Relaxed structures from a DFT study of N on O's site near the interface of amorphous Al2O3 on amorphous InGa3Zn2O8

They can include metastable forms and reference structures, such as a clean host or a free molecule. Learned potentials proposed many of the starting structures, and made any amorphous part.

A periodic cell (Al52Ga30In10NO157Zn20, charge +2, net moment 1 μB), relaxed in r2SCAN:
270
Lattice="11 0 0 0 11 0 0 0 25.3497" pbc="T T T"
Ga 8.4 3.821 0.174
O 7.848 9.366 0.272
O 0.347 9.892 0.28
In 2.576 3.897 0.42
Zn 7.272 0.268 0.528
Zn 3.667 0.651 0.692
O 5.652 7.186 0.768
Ga 9.623 9.098 0.894
Ga 5.603 5.228 0.989
Ga 3.504 7.326 1.047
O 8.982 5.398 1.071
O 5.864 3.182 1.234
O 3.743 5.444 1.196
In 10.996 6.171 1.158
O 1.563 7.692 1.21
O 9.105 2.724 1.51
Zn 0.039 2.878 1.613
O 0.489 0.999 1.722
O 3.09 2.29 1.692
O 3.413 10.06 1.753
Zn 1.558 9.661 1.857
O 6.321 0.367 2.217
O 9.098 10.466 2.175
O 0.838 4.493 2.295
O 9.914 7.751 2.274
Ga 6.087 2.108 2.669
Zn 8.34 6.34 2.655
O 6.063 5.491 2.846
O 3.995 7.768 2.874
Ga 10.422 0.35 3.064
Zn 8.841 3.499 3.174
O 7.358 7.901 3.219
In 7.386 9.953 3.363
Ga 2.885 1.997 3.464
Ga 5.691 7.259 3.451
Ga 3.951 9.825 3.49
O 0.514 9.826 3.565
O 4.705 2.569 3.942
Zn 4.774 4.594 3.904
Ga 10.769 8.108 3.866
O 7.338 2.455 4.008
Ga 1.289 4.865 4.032
O 1.024 6.77 3.993
O 8.967 5.119 4.101
O 2.99 0.34 4.152
O 10.025 1.739 4.235
O 5.552 9.704 4.383
Zn 2.869 7.169 4.486
O 1.762 2.935 4.558
O 3.13 5.203 4.723
O 8.529 10.604 5.014
Zn 1.718 10.307 5.116
Ga 8.339 1.43 5.227
O 3.13 8.938 5.157
O 5.279 7.175 5.322
O 10.082 8.091 5.55
Ga 5.547 2.507 5.64
O 6.035 4.332 5.635
Zn 10.903 2.778 5.672
O 0.505 4.697 5.768
In 8.099 4.758 5.922
Ga 4.896 8.913 6.045
O 6.73 1.291 6.348
Zn 10.783 6.398 6.373
O 8.95 2.786 6.463
In 2.431 3.978 6.494
Zn 5.058 5.797 6.574
In 8.841 9.325 6.635
O 0.582 10.436 6.618
O 4.094 2.653 6.816
O 4.631 10.55 7.03
O 9.078 6.011 7.202
O 6.832 9.018 7.175
O 0.997 2.553 7.42
O 1.226 7.186 7.397
Zn 1.52 0.697 7.658
Ga 0.734 8.889 7.653
Ga 6.394 10.837 7.671
O 3.485 5.334 7.751
O 4.269 8.085 7.898
O 8.433 0.091 8.103
O 7.25 4.365 8.238
In 8.008 2.225 8.35
N 6.205 5.209 8.259
O 10.005 8.979 8.441
Ga 4.365 1.965 8.484
Ga 3.828 9.882 8.622
Zn 2.648 7.054 8.736
O 6.077 1.412 8.842
O 2.006 9.471 8.844
O 3.082 0.746 8.858
Zn 9.083 5.273 8.943
In 6.047 7.888 9.024
Ga 0.276 2.779 9.145
Ga 4.596 4.909 9.203
O 9.536 3.348 9.369
O 5.567 9.926 9.55
O 0.109 0.891 9.551
Ga 9.474 10.923 9.721
O 4.246 3.247 9.829
O 1.495 3.972 9.859
O 7.755 7.295 9.923
Ga 9.465 7.987 9.918
O 4.608 6.496 10.11
O 10.078 6.307 10.24
Zn 1.777 0.004 10.276
O 8.209 1.128 10.508
Zn 6.281 0.441 10.647
O 1.937 7.014 10.633
Ga 2.812 3.285 11.007
O 9.726 9.524 10.984
In 0.658 5.455 11.234
O 2.95 9.816 11.242
O 2.257 1.628 11.491
In 9.127 2.621 11.713
Zn 7.795 6.324 11.737
Ga 4.348 6.412 11.941
Ga 2.121 8.35 11.916
O 5.218 1.085 12.104
O 10.91 3.606 12.056
O 8.111 4.471 12.092
O 3.425 4.685 12.084
O 6.037 6.967 12.395
Zn 3.626 0.115 12.513
O 10.217 1.021 12.806
Ga 0.999 1.394 12.87
O 8.46 7.871 12.915
Ga 9.808 9.146 12.869
O 3.405 7.551 13.039
O 0.561 8.351 12.994
O 0.646 5.669 13.317
Ga 6.132 1.89 13.454
O 1.943 10.94 13.515
O 7.982 2.123 13.6
Ga 6.724 8.271 13.573
O 5.949 3.708 13.659
Zn 4.072 4.121 13.798
Al 7.79 4.123 13.814
O 6.544 10.072 13.78
Al 0.141 4.071 13.865
O 1.356 2.754 13.986
Al 0.692 7.095 14.297
O 9.69 10.032 14.47
Ga 9.394 0.943 14.603
O 9.494 4.024 14.565
O 7.478 5.642 14.767
Al 3.728 7.544 14.901
O 4.186 5.733 14.995
O 5.492 1.381 15.149
O 5.764 7.635 15.104
O 3.423 9.339 15.138
Al 2.041 10.463 15.191
O 2.073 6.852 15.308
O 10.319 7.297 15.34
Al 6.456 10.859 15.335
O 3.287 3.446 15.513
Al 5.864 5.811 15.625
Al 8.761 6.508 15.735
O 10.542 1.922 15.842
Al 1.491 2.523 15.794
O 0.823 4.306 15.779
Al 2.511 5.159 15.843
O 8.047 0.396 15.919
O 2.319 0.974 16.034
Al 9.965 9.006 15.985
O 0.702 9.652 16.05
O 8.272 8.237 16.085
Al 4.79 2.722 16.195
Al 9.812 3.57 16.366
O 5.83 4.149 16.474
O 5.772 9.813 16.548
Al 6.624 8.228 16.762
Al 4.113 9.378 16.796
O 8.126 2.883 16.95
O 9.023 5.19 16.916
O 4.079 7.649 17.004
O 6.729 6.385 17.177
Al 7.353 4.436 17.369
Al 8.021 1.227 17.494
O 2.632 5.305 17.586
O 4.366 1.971 17.687
O 1.609 2.596 17.748
O 2.934 10.224 17.657
Al 1.19 9.635 17.787
Al 2.744 1.052 17.922
O 10.259 9.136 18.099
O 10.389 3.486 18.174
Al 2.92 6.972 18.151
O 1.474 7.97 18.249
O 6.6 0.629 18.344
Al 1.29 4.345 18.371
O 9.441 0.841 18.477
Al 10.997 1.829 18.54
O 6.934 8.544 18.486
O 0.971 0.239 18.577
O 0.216 5.735 18.595
Al 9.554 5.064 18.948
Al 7.34 6.842 18.947
Al 10.836 7.442 18.968
O 7.595 4.791 19.087
O 9.086 6.872 19.074
Al 5.208 1.569 19.229
Al 9.554 10.277 19.345
Al 6.467 10.07 19.408
O 4.799 9.363 19.623
O 3.461 0.953 19.686
O 3.561 6.797 19.764
O 6.053 2.914 20.14
O 2.02 4.245 20.061
O 6.06 6.45 20.113
O 0.573 1.922 20.245
O 8.064 10.112 20.226
Al 1.095 0.171 20.474
Al 6.242 4.704 20.535
O 5.791 0.462 20.634
Al 5.002 7.846 20.624
O 2.196 9.745 20.587
O 9.885 4.706 20.669
O 0.269 7.502 20.69
Al 3.873 10.477 20.673
Al 3.056 5.504 20.829
O 10.546 10.343 20.772
Al 1.442 3.031 21.235
O 4.48 4.613 21.412
Al 6.678 1.808 21.478
Al 0.149 5.821 21.54
Al 1.828 8.152 21.527
O 6.344 8.636 21.584
O 8.361 2.339 21.934
O 1.906 6.262 21.921
O 3.697 8.196 21.883
Al 7.73 9.583 21.887
O 7.291 4.871 22.037
Al 8.971 4.189 22.119
O 1.121 0.417 22.277
O 2.805 2.446 22.258
O 0.554 4.001 22.365
O 4.023 10.923 22.487
Al 10.742 10.178 22.588
Al 4.245 3.386 22.666
O 9.212 9.052 22.718
O 5.726 2.436 22.848
O 9.893 6.002 22.794
O 7.235 0.108 22.854
Al 2.6 0.822 23.042
O 0.942 8.836 23.039
Al 6.68 5.76 23.449
Al 8.599 1.406 23.453
O 5.114 6.4 23.469
Al 9.353 7.463 23.535
Al 4.307 7.912 23.485
Al 5.499 10.793 23.486
O 10.074 0.476 23.882
O 9.38 3.675 23.894
Al 0.143 3.957 24.033
O 7.685 7.108 24.045
O 5.488 9.142 24.142
O 4.148 3.459 24.436
O 2.239 0.533 24.708
O 3.007 8.015 24.671
O 7.61 1.953 24.838
Al 5.808 2.62 24.762
O 6.717 4.56 24.822
Al 1.187 8.388 24.775
O 5.3 0.821 24.937
O 0.662 2.591 25.038
O 1.024 5.155 24.968
O 10.375 7.716 24.973
Al 6.664 8.175 25.06
Al 0.516 0.741 25.204

A periodic cell (Al52Ga30In10NO157Zn20, net moment 1 μB), relaxed in r2SCAN:
270
Lattice="11 0 0 0 11 0 0 0 25.3497" pbc="T T T"
Ga 8.392 3.851 0.184
O 7.895 9.364 0.226
O 0.336 9.887 0.26
In 2.56 3.901 0.434
Zn 7.599 0.333 0.685
Zn 3.647 0.647 0.702
O 5.639 7.189 0.718
Ga 9.635 9.072 0.884
Ga 5.587 5.23 0.98
Ga 3.503 7.343 1.035
O 8.99 5.418 1.071
O 5.844 3.176 1.224
O 3.73 5.46 1.163
In 0.008 6.171 1.176
O 1.559 7.701 1.184
O 9.067 2.737 1.514
Zn 0.007 2.868 1.628
O 0.449 0.988 1.711
O 3.06 2.284 1.685
O 3.397 10.037 1.726
Zn 1.538 9.674 1.856
O 9.06 10.524 2.106
O 6.33 0.343 2.165
O 0.846 4.474 2.27
O 9.914 7.765 2.271
Ga 6.06 2.075 2.648
Zn 8.333 6.321 2.687
O 6.061 5.497 2.814
O 3.993 7.766 2.846
Ga 10.39 0.351 3.08
Zn 8.817 3.481 3.222
O 7.343 7.916 3.155
Ga 5.686 7.261 3.439
In 7.365 9.96 3.389
Ga 2.877 1.997 3.468
O 0.484 9.834 3.548
Ga 3.926 9.795 3.475
O 4.696 2.537 3.925
Zn 4.818 4.581 3.931
O 1.049 6.762 3.915
Ga 10.786 8.093 3.87
O 7.329 2.388 3.964
Ga 1.299 4.852 4.017
O 2.961 0.319 4.107
O 8.913 5.115 4.135
O 10.017 1.78 4.204
O 5.533 9.68 4.362
O 1.741 2.923 4.548
Zn 2.894 7.136 4.499
O 3.128 5.175 4.676
O 8.605 10.609 4.961
O 3.115 8.926 5.124
Zn 1.71 10.3 5.114
Ga 8.337 1.43 5.231
O 5.231 7.137 5.277
O 10.109 8.092 5.544
Ga 5.544 2.471 5.636
O 6.045 4.282 5.578
Zn 10.891 2.796 5.684
O 0.506 4.716 5.743
In 8.083 4.797 6.016
Ga 4.893 8.884 6.045
O 6.737 1.253 6.324
O 8.953 2.794 6.447
Zn 10.814 6.408 6.407
In 2.432 3.987 6.498
Zn 5.12 5.756 6.584
In 8.89 9.35 6.642
O 0.617 10.448 6.639
O 4.086 2.626 6.799
O 4.648 10.543 7.001
O 6.866 8.999 7.098
O 9.124 6.08 7.24
O 0.994 2.56 7.411
O 1.262 7.208 7.396
Zn 1.593 0.725 7.639
O 3.43 5.33 7.746
Ga 0.78 8.906 7.686
Ga 6.413 10.797 7.688
O 4.31 8.071 7.832
O 8.444 0.096 8.091
O 7.293 4.477 8.221
In 7.977 2.272 8.336
N 6.209 5.5 8.255
Ga 4.389 1.989 8.488
O 10.053 9.005 8.475
Ga 3.893 9.85 8.603
O 6.089 1.406 8.839
Zn 2.673 7.042 8.762
O 3.12 0.75 8.869
In 6.143 7.738 8.891
O 2.081 9.451 8.858
Zn 9.011 5.252 8.962
Ga 0.276 2.761 9.142
Ga 4.654 4.985 9.14
O 9.534 3.317 9.404
O 5.625 9.883 9.482
O 0.139 0.882 9.574
Ga 9.494 10.912 9.719
O 4.298 3.315 9.796
O 1.484 3.971 9.868
Ga 9.514 8.003 9.95
O 4.443 6.556 10.102
O 7.756 7.553 10.1
O 9.963 6.266 10.315
Zn 1.803 10.989 10.26
O 8.211 1.071 10.542
Zn 6.304 0.37 10.628
O 1.782 7.069 10.631
Ga 2.854 3.32 10.963
O 9.836 9.532 11.027
In 0.617 5.441 11.225
O 2.942 9.817 11.283
O 2.304 1.664 11.499
In 9.11 2.613 11.682
Zn 7.85 6.337 11.709
Ga 4.359 6.414 11.927
Ga 2.098 8.349 11.926
O 5.247 1.065 12.092
O 10.901 3.586 12.074
O 8.112 4.469 12.116
O 3.425 4.694 12.097
O 6.052 6.902 12.424
Zn 3.615 0.157 12.494
O 10.221 1.044 12.837
Ga 1.001 1.441 12.836
Ga 9.821 9.145 12.885
O 3.4 7.535 13.039
O 8.491 7.843 12.996
O 0.582 8.371 13.072
O 0.622 5.667 13.333
Ga 6.138 1.88 13.441
O 1.938 10.989 13.52
O 7.983 2.127 13.627
Ga 6.732 8.242 13.561
O 5.942 3.693 13.696
Zn 4.063 4.115 13.792
Al 7.789 4.11 13.824
O 6.551 10.041 13.79
Al 0.122 4.066 13.854
O 1.339 2.765 14.013
Al 0.691 7.085 14.319
O 9.686 10.035 14.491
Ga 9.402 0.947 14.605
O 9.497 4.029 14.594
O 7.477 5.618 14.802
Al 3.722 7.532 14.881
O 4.181 5.721 15.013
O 5.492 1.365 15.146
O 5.76 7.622 15.109
O 3.4 9.327 15.141
Al 2.023 10.466 15.172
O 2.076 6.837 15.325
Al 6.46 10.846 15.329
O 10.332 7.288 15.384
O 3.285 3.434 15.524
Al 5.858 5.798 15.631
Al 8.766 6.502 15.736
Al 1.484 2.514 15.806
O 0.823 4.299 15.838
O 8.044 0.394 15.927
O 10.542 1.917 15.881
Al 2.518 5.146 15.857
O 2.312 0.962 16.049
Al 9.961 9.002 15.988
O 8.27 8.224 16.105
O 0.699 9.655 16.061
Al 4.795 2.709 16.186
Al 9.824 3.575 16.379
O 5.823 4.139 16.495
O 5.766 9.809 16.547
Al 6.611 8.218 16.759
Al 4.104 9.375 16.786
O 9.024 5.193 16.939
O 8.13 2.885 16.966
O 4.086 7.651 17.021
O 6.716 6.377 17.192
Al 7.35 4.437 17.372
Al 8.021 1.226 17.493
O 2.639 5.301 17.602
O 4.369 1.959 17.683
O 2.941 10.217 17.674
O 1.613 2.586 17.764
Al 1.195 9.634 17.789
Al 2.746 1.044 17.923
O 10.258 9.132 18.113
O 10.394 3.486 18.19
Al 2.92 6.972 18.152
O 1.472 7.968 18.25
O 6.602 0.623 18.346
Al 1.276 4.343 18.358
O 9.438 0.841 18.484
Al 10.998 1.824 18.536
O 6.927 8.541 18.485
O 0.968 0.232 18.582
O 0.209 5.741 18.594
Al 9.547 5.067 18.948
Al 7.332 6.841 18.947
Al 10.83 7.445 18.968
O 7.592 4.787 19.094
O 9.078 6.874 19.09
Al 5.208 1.562 19.226
Al 9.552 10.277 19.35
Al 6.463 10.064 19.408
O 4.796 9.36 19.629
O 3.459 0.952 19.69
O 3.549 6.8 19.771
O 6.053 2.907 20.136
O 1.999 4.247 20.062
O 6.046 6.442 20.105
O 0.567 1.917 20.248
O 8.061 10.113 20.228
Al 1.094 0.17 20.476
Al 6.236 4.697 20.532
O 5.784 0.458 20.63
Al 4.997 7.841 20.625
O 2.193 9.744 20.585
O 9.881 4.702 20.667
O 0.271 7.5 20.687
Al 3.873 10.475 20.679
Al 3.046 5.498 20.825
O 10.544 10.345 20.775
Al 1.432 3.029 21.239
O 4.468 4.6 21.393
Al 6.668 1.802 21.483
Al 0.146 5.819 21.537
Al 1.829 8.152 21.526
O 6.353 8.618 21.567
O 8.353 2.34 21.935
O 1.902 6.259 21.922
O 3.695 8.205 21.881
Al 7.719 9.583 21.889
O 7.285 4.873 22.032
Al 8.964 4.196 22.122
O 1.123 0.417 22.277
O 2.8 2.448 22.259
O 0.541 3.998 22.369
O 4.023 10.921 22.487
Al 10.739 10.178 22.589
Al 4.239 3.394 22.672
O 9.207 9.053 22.711
O 7.217 0.115 22.838
O 5.726 2.453 22.845
O 9.88 6.009 22.776
Al 2.602 0.822 23.049
O 0.939 8.836 23.029
Al 8.574 1.392 23.445
Al 6.673 5.762 23.447
O 5.104 6.392 23.412
Al 9.346 7.464 23.533
Al 4.317 7.913 23.48
Al 5.489 10.81 23.522
O 10.057 0.475 23.871
O 9.363 3.696 23.896
Al 0.129 3.957 24.04
O 7.677 7.112 24.034
O 5.498 9.144 24.127
O 4.136 3.486 24.432
O 3.007 8.02 24.649
O 2.215 0.532 24.705
O 7.604 1.927 24.842
Al 5.782 2.598 24.776
O 6.715 4.569 24.822
Al 1.187 8.383 24.767
O 5.207 0.863 24.905
O 0.631 2.587 25.037
O 1.014 5.158 24.959
O 10.384 7.7 24.957
Al 6.678 8.197 25.062
Al 0.501 0.742 25.206

A periodic cell (Al52Ga30In10NO157Zn20, charge +4, net moment 1 μB), relaxed in r2SCAN:
270
Lattice="11 0 0 0 11 0 0 0 25.3497" pbc="T T T"
Ga 8.449 3.866 0.135
O 0.327 9.996 0.205
In 2.539 3.926 0.301
O 7.825 9.335 0.303
Zn 7.343 0.316 0.629
Zn 3.691 0.81 0.672
O 6.152 6.974 0.943
Ga 9.618 9.173 0.885
Ga 5.591 5.057 1.008
Ga 3.217 7.26 1.023
O 8.99 5.45 1.125
O 3.758 5.499 1.078
O 5.822 3.151 1.236
In 10.964 6.246 1.212
O 1.464 7.827 1.271
O 9.113 2.777 1.472
Zn 0.053 2.992 1.504
O 0.445 1.093 1.627
O 3.051 2.404 1.686
Zn 1.476 9.991 1.778
O 3.307 10.362 1.875
O 9.036 10.597 2.069
O 6.394 0.524 2.323
O 0.793 4.566 2.311
O 9.896 7.896 2.386
Zn 8.442 6.473 2.732
O 4.075 7.85 2.654
Ga 6.122 2.272 2.791
Ga 5.785 7.178 2.776
Ga 10.311 0.54 2.977
O 5.919 5.348 2.98
Zn 8.943 3.598 3.14
In 7.401 9.974 3.321
Ga 2.953 2.164 3.448
O 7.285 7.907 3.474
Ga 3.912 9.779 3.456
O 0.443 10.055 3.51
Ga 10.943 8.255 3.885
O 7.379 2.773 4.041
Ga 1.224 4.901 4.043
O 1.062 6.811 3.986
O 4.736 2.612 4.097
O 9.032 5.222 4.116
O 9.926 1.884 4.172
Zn 3.009 7.152 4.296
O 3.293 0.564 4.419
Zn 4.894 4.62 4.408
O 5.521 9.914 4.358
O 1.69 2.892 4.542
O 3.063 5.169 4.733
O 2.852 9.007 4.782
O 8.571 10.705 4.919
Zn 1.696 10.509 4.964
Ga 8.121 1.509 5.181
Ga 4.742 1.171 5.505
O 4.773 7.229 5.58
Zn 10.839 2.708 5.684
O 0.429 4.689 5.75
O 10.422 8.323 5.693
In 8.277 4.737 5.931
Ga 5.347 8.908 5.908
O 6.473 1.038 6.149
O 6.128 4.617 6.313
In 2.372 3.883 6.42
Zn 10.892 6.436 6.412
O 8.858 2.705 6.483
In 8.893 9.456 6.562
O 0.755 10.705 6.585
O 3.753 2.208 6.792
Zn 3.441 6.971 6.892
O 6.902 9.055 6.973
O 4.596 10.338 6.998
O 9.19 6.015 7.229
O 1.464 7.335 7.293
O 0.918 2.575 7.432
Ga 0.718 9.047 7.398
Zn 1.889 0.897 7.497
N 6.007 4.487 7.635
O 3.171 5.247 7.75
Ga 6.442 10.763 7.713
O 8.426 0.102 8.072
O 7.166 4.255 8.245
In 8.056 2.245 8.416
O 10.052 9.056 8.369
Ga 4.406 1.917 8.496
O 4.149 7.952 8.582
Ga 3.824 9.795 8.704
O 6.117 1.394 8.764
O 1.883 9.432 8.838
O 3.198 0.611 8.941
Ga 4.511 4.882 8.877
Zn 9.077 5.388 9.024
Ga 0.242 2.791 9.165
Zn 2.167 7.426 9.152
O 9.522 3.449 9.407
O 5.735 9.945 9.524
O 0.063 0.943 9.644
O 4.213 3.26 9.699
Ga 9.493 10.919 9.695
In 5.95 7.854 9.839
Ga 9.56 8.004 9.841
O 1.474 3.947 9.905
O 7.92 7.109 9.878
O 10.509 6.457 9.974
O 5.01 5.962 10.203
Zn 1.708 10.975 10.216
O 8.223 1.155 10.47
Zn 6.326 0.5 10.648
Ga 2.844 3.243 10.959
O 2.258 6.907 10.956
O 9.703 9.511 10.958
O 2.973 9.784 11.182
In 0.67 5.391 11.298
O 2.268 1.588 11.469
In 9.125 2.613 11.731
Ga 4.064 6.347 11.784
Zn 7.746 6.348 11.835
O 5.207 1.155 12.043
O 5.912 7.401 12.01
O 10.902 3.567 12.094
O 8.146 4.524 12.111
O 3.324 4.6 12.129
Ga 2.186 8.471 12.162
Zn 3.608 0.181 12.419
O 10.204 0.985 12.808
Ga 0.987 1.368 12.845
O 8.385 7.913 12.909
Ga 9.776 9.153 12.867
O 0.538 8.323 13.019
O 3.476 7.531 13.115
O 0.595 5.646 13.347
Ga 6.118 1.901 13.438
Ga 6.63 8.393 13.492
O 1.937 10.866 13.456
O 7.97 2.123 13.568
O 5.956 3.728 13.634
O 6.517 10.183 13.742
Zn 4.078 4.107 13.812
Al 7.802 4.11 13.821
Al 0.134 4.029 13.908
O 1.342 2.696 13.997
Al 0.664 7.061 14.339
O 9.684 10.018 14.472
Ga 9.4 0.93 14.615
O 9.482 3.972 14.584
O 7.482 5.647 14.734
Al 3.742 7.511 14.945
O 4.194 5.705 15.023
O 5.771 7.629 15.016
O 5.483 1.409 15.137
O 3.399 9.317 15.127
Al 2.022 10.439 15.165
O 2.069 6.818 15.31
Al 6.446 10.897 15.334
O 10.298 7.278 15.368
O 3.274 3.425 15.518
Al 5.879 5.79 15.608
Al 1.482 2.486 15.804
O 0.812 4.276 15.774
Al 2.506 5.128 15.849
Al 8.728 6.511 15.764
O 8.044 0.398 15.915
O 10.54 1.895 15.868
O 2.313 0.935 16.021
Al 9.957 8.994 15.996
O 0.696 9.629 16.046
O 8.266 8.252 16.082
Al 4.781 2.722 16.205
Al 9.81 3.55 16.389
O 5.844 4.136 16.474
O 5.76 9.81 16.508
Al 6.62 8.235 16.73
Al 4.101 9.38 16.77
O 9.019 5.171 16.916
O 8.131 2.859 16.966
O 4.093 7.641 16.968
O 6.745 6.392 17.14
Al 7.363 4.405 17.373
Al 8.029 1.206 17.502
O 2.62 5.295 17.586
O 4.348 1.945 17.68
O 1.601 2.571 17.742
O 2.937 10.192 17.675
Al 1.185 9.607 17.787
Al 2.729 1.018 17.922
Al 2.938 6.962 18.138
O 10.266 9.117 18.112
O 10.379 3.469 18.209
O 1.472 7.936 18.244
O 6.594 0.614 18.338
Al 1.318 4.313 18.401
O 9.435 0.816 18.499
O 6.933 8.545 18.455
O 0.979 0.219 18.576
Al 10.994 1.806 18.555
O 0.237 5.685 18.728
Al 7.346 6.849 18.921
Al 9.548 5.038 19.001
Al 10.844 7.42 18.991
O 7.591 4.765 19.089
O 9.091 6.849 19.058
Al 5.184 1.551 19.216
Al 6.473 10.063 19.381
Al 9.551 10.248 19.363
O 3.453 0.922 19.693
O 3.611 6.782 19.735
O 4.833 9.335 19.663
O 2.122 4.184 20.04
O 6.013 2.906 20.134
O 6.093 6.452 20.109
O 8.051 10.05 20.241
O 0.596 1.911 20.252
Al 1.128 0.154 20.471
Al 6.237 4.703 20.516
O 5.775 0.439 20.626
O 2.226 9.715 20.607
O 0.242 7.509 20.717
Al 5.018 7.823 20.65
Al 3.901 10.46 20.692
O 9.803 4.734 20.77
Al 3.094 5.491 20.797
O 10.562 10.351 20.77
Al 1.507 3.003 21.232
Al 6.618 1.784 21.452
O 4.523 4.662 21.465
Al 0.197 5.801 21.529
Al 1.836 8.132 21.537
O 6.332 8.557 21.694
O 8.322 2.22 21.909
O 1.948 6.265 21.857
O 3.718 8.127 21.923
Al 7.73 9.507 21.901
O 7.27 4.815 22.029
Al 8.859 3.972 22.06
O 2.876 2.413 22.231
O 1.165 0.4 22.279
O 0.662 4.037 22.318
O 4.056 10.863 22.532
Al 10.762 10.181 22.569
Al 4.277 3.382 22.667
O 9.244 9.035 22.714
O 7.22 0.006 22.893
O 5.745 2.417 22.851
Al 2.644 0.815 23.036
O 10.287 6.042 23.029
O 0.939 8.834 23.042
Al 8.525 1.262 23.431
Al 6.721 5.71 23.464
Al 9.466 7.465 23.544
Al 4.309 7.894 23.536
Al 5.512 10.707 23.565
O 5.205 6.442 23.728
O 10.078 0.5 23.822
O 9.346 3.792 23.819
Al 0.079 4.325 23.92
O 7.793 7.043 23.969
O 5.477 9.076 24.276
O 4.182 3.46 24.435
O 2.236 0.675 24.712
Al 5.856 2.588 24.748
O 2.957 8.031 24.69
O 7.643 1.915 24.823
O 6.746 4.48 24.811
Al 1.135 8.462 24.784
O 0.617 2.793 24.934
O 5.323 0.808 24.96
O 1.072 5.324 25.012
Al 6.754 8.066 25.016
Al 0.484 0.899 25.09
O 10.351 7.795 25.054
